{"formula": "P42/mnm SnO2(100) on Cmc21 Zn2PN3(100)", "xc": "r2SCAN+rVV10 with HSE06 band edges", "valence-band offset (SnO2 minus Zn2PN3) [eV]": -2.32, "conduction-band offset (SnO2 minus Zn2PN3) [eV]": -3.68}
{"formula": "P42/nmc ZrO2 (001)/Pnma CsPbBr3 (010) interface", "xc": "r2SCAN+rVV10 with HSE06 band edges", "valence-band offset (ZrO2 minus CsPbBr3) [eV]": -2.54, "conduction-band offset (ZrO2 minus CsPbBr3) [eV]": 1.49}
{"formula": "R-3c Al2O3 (0001)/Fm-3m TbN (100) interface, fit 2", "xc": "r2SCAN+rVV10 with HSE06 band edges", "remark": "4f levels left out", "valence-band offset (Al2O3 minus TbN) [eV]": -4.07, "conduction-band offset (Al2O3 minus TbN) [eV]": 3.40}
{"formula": "P42/mnm MgF2(100) on P-4m2 HgCdTe2(001) [zincblende (100)]", "xc": "r2SCAN+rVV10 with HSE06 band edges", "valence-band offset (MgF2 minus HgCdTe2) [eV]": -6.02, "conduction-band offset (MgF2 minus HgCdTe2) [eV]": 3.18}